We ran DFT (r2SCAN) on LaRh6Si3Sb in P-6m2 and found that its formation enthalpy is -0.86 eV/atom.
We ran r2SCAN+rVV10 on Cs2Sr2USe6 in C2/m and found that its formation enthalpy is -1.70 eV/atom.
When Ag2WTe4O12 in C2/c is calculated with DFT (r2SCAN), the formation enthalpy is -1.20 eV/atom.
We ran DFT (r2SCAN) on Au11Bi3 in Immm and found that its formation enthalpy is 0.07 eV/atom.
When Ag5In3 in C2/c is calculated with DFT (r2SCAN), the formation enthalpy is -0.04 eV/atom.
When Ta3Cr3N in Fd-3m is calculated with DFT (r2SCAN), the formation enthalpy is -0.41 eV/atom.
When NbNi14Ge in P4/mmm is calculated with DFT (r2SCAN), the formation enthalpy is -0.08 eV/atom.
We ran r2SCAN+U on KCuHfF7 in Cmcm and found that its formation enthalpy is -3.28 eV/atom.
When AgS2O6F2 in P-1 is calculated with r2SCAN+rVV10, the formation enthalpy is -1.35 eV/atom.
When Ti5Mn7 in P-3m1 is calculated with DFT (r2SCAN), the formation enthalpy is -0.10 eV/atom.
We ran DFT (r2SCAN) on YCoGa3Ge in I4mm and found that its formation enthalpy is -0.48 eV/atom.
When Y2Ge in P-62m is calculated with DFT (r2SCAN), the formation enthalpy is -0.79 eV/atom.
We ran DFT (r2SCAN) on ZrNb3Rh6 in P21/m and found that its formation enthalpy is -0.57 eV/atom.
We ran DFT (r2SCAN) on SrB2S4 in Cc and found that its formation enthalpy is -1.09 eV/atom.
When RbLiPtBr6 in P312 is calculated with r2SCAN+rVV10, the formation enthalpy is -1.00 eV/atom.
When CaCrNpO6 in C2/c is calculated with DFT (r2SCAN), the formation enthalpy is -2.83 eV/atom.
When Nb3V8Al in P3m1 is calculated with DFT (r2SCAN), the formation enthalpy is -0.04 eV/atom.
When Pd3GaSb in P21/m is calculated with DFT (r2SCAN), the formation enthalpy is -0.47 eV/atom.
We ran DFT (r2SCAN) on Ba3Zn2Sn3 in Cmcm and found that its formation enthalpy is -0.63 eV/atom.
When NiSbS in P21/c is calculated with DFT (r2SCAN), the formation enthalpy is -0.33 eV/atom.
When Rb2U(PO4)2 in P-3 is calculated with r2SCAN+U, the formation enthalpy is -2.85 eV/atom.
When Ca5PdAg4 in P4/mmm is calculated with DFT (r2SCAN), the formation enthalpy is -0.36 eV/atom.
We ran DFT (r2SCAN) on In3Si23 in Pm-3n and found that its formation enthalpy is 0.13 eV/atom.
We ran DFT (r2SCAN) on Cr3FeRh12 in P4/mmm and found that its formation enthalpy is -0.14 eV/atom.
When Sc2PdGa in Fm-3m is calculated with DFT (r2SCAN), the formation enthalpy is -0.78 eV/atom.
When Ag4MgMo2Te8O24 in P1 is calculated with r2SCAN+U, the formation enthalpy is -1.25 eV/atom.
We ran DFT (r2SCAN) on Sr5Sn3 in I4/mcm and found that its formation enthalpy is -0.76 eV/atom.
We ran DFT (r2SCAN) on CaMnRuGe2 in I-4m2 and found that its formation enthalpy is -0.53 eV/atom.
When PdAu3Ga3 in C2/m is calculated with DFT (r2SCAN), the formation enthalpy is -0.23 eV/atom.
When CsCuCrF6 in Imma is calculated with r2SCAN+U, the formation enthalpy is -2.71 eV/atom.
When KAlS2 in C2/c is calculated with r2SCAN+rVV10, the formation enthalpy is -1.49 eV/atom.
When Ba2Mg12Au7 in P-6 is calculated with DFT (r2SCAN), the formation enthalpy is -0.55 eV/atom.